First-principles data

Ti6PtAlN2 (Fm-3m) by DFT (r2SCAN) → V/N 13.8 A^3/atom